Simulation summary

When F⁺ fragment ion production via e⁻ + RuO3F2 → RuO3F + F⁺ + 2e⁻ in the gas phase is calculated with CCSD(T)//ωB97X-D3(BJ) (remark: not checked against measurements; some of this molecule's thresholds have a large triples correction), the minimum energy thermochemically required for the reaction at 0 K is 19.08 eV.